## Si dangling bond back-bonded to two O and one Ge near the SiO₂/Ge(001) interface, 1.1 Å into the amorphous SiO2 from interface 2, total charge 0, reaction: Si• + H2 → Si-H + H
r²SCAN+rVV10 results
remark: one path at one site in one model; the bonds that change differ from those named; the released atom ends up bonded, not free; an end point may not be fully relaxed; the same calculation in HSE06 missed its lab check
reverse barrier: 1.39 eV

## 4H-SiC(000-1), with one H on each top C atom, etch step (*Si)CH3 + H(g) → *Si• + CH4(g) (H• breaking the last C-Si back bond, from the C side; once the site has reacted with 2 H2), 0.98 nm² cell
HSE06-D3(BJ)//r²SCAN+rVV10 results
remark: this method missed its lab check on barriers; a lower path may exist; may include the relief of strain in an etched pit; on the hexagonally stacked one of this polytype's two terraces; semilocal DFT tends to lower or remove radicals' barriers
reverse barrier (from the adsorbed products): 3.00 eV

## β-Si3N4(0001) with 6.0 NH2 and 6.0 NH per nm², etch step (*N)SiF3 + COF2(g) → *N(COF) + SiF4(g) (COF2 breaking the last Si-N back bond; once the site has reacted with 2 HF; the site also has a dative bond), 1.50 nm² cell
HSE06-D3(BJ)//r²SCAN+rVV10 with a ωB97M-V cluster correction results
remark: r2SCAN+rVV10 missed its lab check on barriers; a higher saddle may lie on the way; a lower path may exist; other bonds change too; the by-product is still bonded; the reference surface relaxed to a lower form; the saddle covers only a later part of the step; the saddle covers only part of the step
reverse barrier (from the adsorbed products): 3.31 eV

## a Si dangling bond (backed by three O) near the interface of SiO2 on Si(110), 4.3 Å into the amorphous SiO2 from interface 2, total charge 0, reaction: Si• + H2O → Si-OH + H
DFT-r2SCAN results
remark: one path at one site in one model; an end point may not be fully relaxed; more than one step, with one saddle converged; the path dips below its end; not checked against measurements
reverse barrier: 0.61 eV

## Ge(111) with one H on each top Ge atom, etch step I(g) → I (on the site's own Ge), with none of the surface's bonds parted (the first reaction of I• near the Ge-Ge back bond of (*Ge)3GeI), 1.25 nm^2 surface supercell
RPBE//r²SCAN+rVV10 results
remark: r2SCAN+rVV10 missed its lab check on barriers; a barrierless path may exist; a lower path may exist; another bond may react more easily; its electronic state is in doubt; semilocal DFT tends to lower or remove radicals' barriers; the product is barely a minimum; the saddle may be that of another motion
reverse barrier: 0.02 eV

## a Si dangling bond (backed by three Si) near the interface of HfO2 on Si(001), 0.7 Å into the Si from interface 2, the lower (001) face of Si against HfO2, total charge 0, reaction: Si-H + H2O → Si-OH + H2
HISS results
remark: one path at one site in one model; an end point may not be fully relaxed; more than one step, with one saddle converged; the path dips below its end; not checked against measurements
reverse barrier: 1.62 eV

## non-defective Si-O bond near the SiO₂-on-Al₀.₂₅Ga₀.₇₅N interface (polar faces), 1.4 Å into the amorphous SiO2 from interface 2, the N face, (000-1), of Al0.25Ga0.75N against SiO2, total charge 0, reaction: Si-O + H2 → Si-H + H-O
RPBE results
remark: one path at one site in one model; the bonds that change differ from those named; the products have a lower arrangement; not checked against measurements
reverse barrier: 1.40 eV

## unsaturated bond on a Si atom bonded to three other Si atoms, close to the interface of Al₂O₃ on Si(001), 0.9 Å into the Si from interface 1, the upper (001) face of Si against Al2O3, total charge 0, reaction: Si-H + NH3 → Si-NH2 + H2
DFT-HSE06 results
remark: one path at one site in one model; an end point may not be fully relaxed; more than one step, with one saddle converged; not checked against measurements
reverse barrier: 1.53 eV